DFT results

At the DD-PBE0 level, AlGaScN₃ (I4mm, #107) (at 10 GPa) shows a calculated band gap E_g of 1.43 eV.

At the PBEsol+DMFT level, RuScBa₂O₆ (R3̄m, #166) (on the lattice of Ba2LaRuO6) shows a long-time d-shell moment in the paramagnet (maximum over sites) of 2.431 μ_B and a maximum instantaneous local moment of a d shell of 2.740 μ_B.